Formula & Functional & Remark & Result \\
\hline
*CH3C(O)CHCCHC + *O → *CH2C(O)CHCCHC + *OH on Ru(0001) & harmonic transition-state theory on RPBE//rev-vdW-DF2 & the barrier may be too low, as DFT didn't follow the whole path & log10 of the forward rate constant in s⁻¹ (200 °C, per site at unit coverages) -2.3; log10 of the forward rate constant in s⁻¹ (300 °C, per site at unit coverages) 0.3; log10 of the forward rate constant in s⁻¹ (400 °C, per site at unit coverages) 2.1; log10 of the backward rate constant in s⁻¹ (300 °C, per site at unit coverages) 5.4 \\
dissociation of adsorbed MoO(OH)I2 into adsorbed MoO2I2 and H on Mo(321) & harmonic transition-state theory on r2SCAN+rVV10//rev-vdW-DF2 & the same calculation in rev-vdW-DF2 missed its lab check on barriers; a bond is so stretched that an adsorbate may be little more than its pieces; the barrier may be far too high, as the path may not begin at the reactant's lowest pose & log10 of the forward rate constant in s⁻¹ (200 °C) 5.9; log10 of the forward rate constant in s⁻¹ (300 °C) 7.1; log10 of the forward rate constant in s⁻¹ (400 °C) 8.0 \\